Task: estimate the DFT (r2SCAN) result for Ti6Nb5Pt (space group #71).
Answer: average QTAIM charge of Ti 0.93 e, average QTAIM charge of Nb -0.64 e and average QTAIM charge of Pt -2.38 e